| Compound | Case | Theory | Remark | Mean in-plane stress (positive if tensile) [GPa] |
|---|---|---|---|---|
| perovskite cell of 8 SrTiO3 units with 4 of its strontium atoms replaced by calcium | one quasi-random cell, (001) film at +1% biaxial strain, space group Pm | r2SCAN+rVV10 | not checked against measurements; for one orientation of the dopants | 1.7 |